Ca3GeBr2 (space group C2/m, no. 12) was studied in hybrid DFT (HSE06), where its net magnetic moment μ equals 0.00 μB per atom.
Within r2SCAN+U, TiVO4 (space group C2221) is found to have a net magnetic moment μ of 0.17 μB per atom.
Within r2SCAN+D4, Nd3GaC3 (space group Pmma, no. 51) (remark: 4f moments left out) is found to have a net magnetic moment μ of 0.00 μB per atom.
Cu2MnGeTe4 (space group I-42m) was studied in r2SCAN+rVV10, where its net magnetic moment μ equals 0.00 μB per atom.
TmCoGe (space group Pnma, no. 62) was studied in DFT (PBEsol) (remark: 4f moments left out), where its net magnetic moment μ equals 0.00 μB per atom.
C14 Laves phase ZrRu2 was studied in DFT (r2SCAN), where its net magnetic moment μ equals 0.00 μB per atom.
AgHg2GaSe4 (space group I-42m, no. 121) was studied in hybrid DFT (HSE06), where its net magnetic moment μ equals 0.00 μB per atom.
Within DFT (r2SCAN), Bi8VSb7O32 (space group P-1) is found to have a net magnetic moment μ of 0.00 μB per atom.
barium trimolybdate (space group P2_1/c, no. 14) was studied in DFT (r2SCAN), where its net magnetic moment μ equals 0.00 μB per atom.
tetradymite (Bi2Te2S) (space group R-3m) was studied in r2SCAN+rVV10, where its net magnetic moment μ equals 0.00 μB per atom.
ordered Ta1.5Nb0.5Se (space group P4mm, no. 99) was studied in rev-vdW-DF2, where its net magnetic moment μ equals 0.00 μB per atom.
MgPd3P16F48 (space group F-43m, no. 216) was studied in r2SCAN+rVV10 (remark: the magnetic order is undecided), where its net magnetic moment μ equals 0.03 μB per atom.
Within DFT (r2SCAN), MgB2C2 (space group Pmmn) is found to have a net magnetic moment μ of 0.00 μB per atom.
Within HSE06+D3, HgGeSb2 (space group I-42d, no. 122) is found to have a net magnetic moment μ of 0.00 μB per atom.
Cd(C4H3O2N2)Cl·H2O (space group P2_1/c, no. 14) was studied in r2SCAN+rVV10, where its net magnetic moment μ equals 0.00 μB per atom.
Within DFT (r2SCAN), Ti6PtSn (space group Pm-3, no. 200) (remark: the magnetic order is undecided) is found to have a net magnetic moment μ of 0.06 μB per atom.